Calculated properties

[r2SCAN+rVV10] monoclinic Hf0.5Zr0.5O2 (P21/c) alloyed with Ga and P at 9.38% and 9.38% of the metal sites, respectively, stress-free, Hf13Zr13Ga3P3O64 SQS supercell, one configuration: average AIM (Bader) charge of Ga = 2.01 e, average AIM (Bader) charge of Hf = 2.72 e, average AIM (Bader) charge of Zr = 2.68 e, average AIM (Bader) charge of P = 3.87 e, average AIM (Bader) charge of O = -1.37 e
[r2SCAN+rVV10] zb GaN with 4.17% anion substitution by As, Ga48N46As2 supercell, zero stress: average AIM (Bader) charge of Ga = 1.62 e, average AIM (Bader) charge of N = -1.64 e, average AIM (Bader) charge of As = -0.98 e
[r2SCAN+rVV10] GaN in the NaCl (B1) structure containing 16.7% magnesium and 16.7% germanium on the metal sites, stress-free, Ga32Mg8Ge8N48 SQS supercell, one configuration: average AIM (Bader) charge of Ga = 1.75 e, average AIM (Bader) charge of Ge = 2.12 e, average AIM (Bader) charge of Mg = 1.72 e, average AIM (Bader) charge of N = -1.80 e
[r2SCAN+rVV10] rock salt GaN with Li on 8.33% of the cation sites and P on 8.33% of the cation sites, stress-free, one quasi-random Ga40Li4P4N48 cell: average AIM (Bader) charge of Ga = 1.73 e, average AIM (Bader) charge of P = 3.31 e, average AIM (Bader) charge of Li = 0.89 e, average AIM (Bader) charge of N = -1.79 e
[r2SCAN+rVV10] Ga,V co-doped antipolar orthorhombic Pbca Hf0.5Zr0.5O2 with 9.38% Ga and 9.38% V on the cation sites, stress-free, Hf13Zr13Ga3V3O64 SQS supercell, one configuration: average AIM (Bader) charge of Ga = 2.02 e, average AIM (Bader) charge of Hf = 2.73 e, average AIM (Bader) charge of Zr = 2.69 e, average AIM (Bader) charge of V = 2.33 e, average AIM (Bader) charge of O = -1.30 e
[r2SCAN+rVV10] B3-type GaN with cation-site occupancies of 8.33% Ca and 4.17% Nb, stress-free, Ga42Ca4Nb2N48 SQS supercell, one configuration: average AIM (Bader) charge of Ga = 1.64 e, average AIM (Bader) charge of Nb = 2.36 e, average AIM (Bader) charge of Ca = 1.44 e, average AIM (Bader) charge of N = -1.65 e
[r2SCAN+rVV10] wurtzite GaN with 16.7% Cr on the cation sublattice, stress-free, Ga40Cr8N48 SQS supercell, one configuration: average AIM (Bader) charge of Ga = 1.66 e, average AIM (Bader) charge of Cr = 1.57 e, average AIM (Bader) charge of N = -1.65 e